crystal & system & method & ΔE$_f$ [eV per atom] \\
\hline
spinel copper thiochromite & I41/amd starting geometry & PET-OMat-S (machine-learned potential) & -0.6 \\